Computed values

unsupported (011) nanosheet comprising 8 cationic layers of orthorhombic Pca21-HfO2, polarization along c, 1 F⁻ adsorbed on the positive surface and 1 H⁺ on the negative surface per 37 Å² cell
functional: r²SCAN+rVV10
remark: not checked against measurements
effective coordination number (ECoN) of cation layer 1 from the positive polar face: 5.5
effective coordination number (ECoN) of cation layer 2 from the positive polar face: 6.5
effective coordination number (ECoN) of cation layer 3 from the positive polar face: 6.8
effective coordination number (ECoN) of cation layer 4 from the positive polar face: 6.7
effective coordination number (ECoN) of cation layer 5 from the positive polar face: 6.8
effective coordination number (ECoN) of cation layer 6 from the positive polar face: 6.7

m-Hf0.5Zr0.5O2 (100) slab in vacuum (P21/c, 6 cation layers), hafnium and zirconium occupying alternate planes, 1 HF added to each face of the 27 Å² cell
functional: r²SCAN+rVV10
remark: not checked against measurements
effective CN in cation plane 1, numbered from the surface inward and averaged over both faces: 5.7
effective CN in cation plane 2, numbered from the surface inward and averaged over both faces: 6.7
effective CN in cation plane 3, numbered from the surface inward and averaged over both faces: 6.8

a free-standing (100) film of 6 cation layers cut from antipolar orthorhombic (Pbca) ZrO2, indexed on a 10.1 × 5.3 × 5.1 Å cell, with 2 HCl taken up on each face per 27 Å² cell
functional: r²SCAN+rVV10
remark: not checked against measurements
effective CN in cation plane 1, numbered from the surface inward and averaged over both faces: 6.7
effective CN in cation plane 2, numbered from the surface inward and averaged over both faces: 6.8
effective CN in cation plane 3, numbered from the surface inward and averaged over both faces: 6.8

4-cation-layer rutile (P42/mnm) TiO2(110) slab in vacuum, in-plane lattice constants optimized, areas taken before relaxation, unpassivated
functional: r²SCAN+rVV10
remark: not checked against measurements
effective CN in cation plane 1, numbered from the surface inward and averaged over both faces: 5.0
effective CN in cation plane 2, numbered from the surface inward and averaged over both faces: 5.5